Calculated properties

Formula & Symmetry & System & Method & Remark & Result \\
\hline
3C-SiC & F-43m & vanadium (V, which isn't a vacancy) on Si's site, 3C polytype, charge -1, spin 1, about Td symmetry, nucleus: C with 4 Si at 1.88 to 1.90 Å, 3.61 Å from the atom with the most spin, mean of 12 alike & r2SCAN on HSE06 geometries & in a test radical the isotropic part was over 25% off the all-electron value & isotropic ¹³C hyperfine coupling a 0.04 MHz; axial ¹³C hyperfine coupling b (A∥ = a + 2b) 0.40 MHz \\
C & Fd-3m & Ge on C's site next to a vacancy of C, charge +1, spin 1/2, about C2h symmetry, nucleus: C with 4 C at 1.53 to 1.54 Å, 4.46 Å from the atom with the most spin, mean of 4 alike & DD-PBE0 on HSE06 geometries & - & isotropic ¹³C hyperfine coupling a 3.06 MHz; axial ¹³C hyperfine coupling b (A∥ = a + 2b) 0.75 MHz; net spin on the atom (in its Voronoi cell) 0.005 electrons \\